| Compound | Case | Functional | Remark | Shortest N_ads–Ti_surf bond distance [Å] | Shortest O_ads–Ti_surf bond distance [Å] | Largest change in nitrogen-nitrogen bond length on adsorption [Å] | Maximum change in N–O bond length upon adsorption [Å] |
|---|---|---|---|---|---|---|---|
| N2O on the Ti-ended clean TiN(111) slab | molecular adsorbate, areal density 1.08 nm⁻² | r2SCAN+rVV10 | the slab's magnetism is unchecked; the slab's magnetism is probably much exaggerated; at best metastable, as a reacted form is lower in r2SCAN+rVV10 | 2.02 | 2.08 | 0.244 | 0.196 |